intermetallic Zr₃RhPd₂Al₃ (P6̄2m) by HSE06 hybrid DFT => average DOS within approximately ±0.2 eV of the Fermi level 0.468 states/eV per atom
intermetallic LuTiAl₆ (P4/mmm) by r2SCAN meta-GGA => ρ 4.777 g/cm³, avg. NN distance r_NN 2.822 Å, unit cell dimension a 4.064 Å, lattice parameter c 8.098 Å, mean Lu-site bond distance (CN = 12) 2.913 Å
Ti2Ag5Au (Cmmm) by SevenNet-l3i5 (machine-learned potential) => θ_D^el 241.9 K
thallium(I) iodate (R3m) by r2SCAN meta-GGA => orientationally averaged electronic relative permittivity ε_r,∞ 4.277, orientationally averaged refractive index in the long-wavelength limit 2.068, refractive index difference n_e − n_o -0.159; vs experimental value: TlIO3 (phase not stated): refractive index = 1.87 (at 532 nm, along c, 298 K)
magnesium gold oxide MgAu₂O₄ (I4₁/a) by PBEsol+D3 => calculated E_gap 1.52 eV
B19 TiAu martensite, -1% biaxial strain in the (100) plane by r2SCAN meta-GGA (remark: without LO-TO splitting) => top zone-centre optical mode 217 cm-1
Ge6S2Te3Se (Cm) by EV93 => harmonic average of the effective mass of holes over crystal directions 0.080 m_e
Mg2Ag6B (Fm-3m), on the lattice of Mg2Pt6B by BEEF-vdW => average DOS within approximately ±0.2 eV of the Fermi level 0.239 states/eV per atom
ordered Ga₀.₂₅Al₀.₇₅P₀.₅As₀.₅ (Pmm2) by RS-DDH => calculated minimum vertical band gap 2.171 eV
Mg2LaBiO6 (R-3) by DFT (PBEsol) (remark: without LO-TO splitting) => top zone-centre optical mode 612 cm-1
silver copper indium telluride AgCuIn₂Te₄ (I4̄2m) by DFT-LDA => calculated E_gap 0.00 eV
post-perovskite magnesium metasilicate, +1% uniaxial strain along [010] by DFT (PBEsol) => strain energy 0.964 meV atom⁻¹, applied uniaxial stress (σ > 0 for tension) 3.771 GPa